Simulation summary

r2SCAN+rVV10 gives hexagonal Hf10In3Sb3 (P-62m) a contribution of {0001} to the surface area of the equilibrium crystal shape (ECS) of 4.4 %.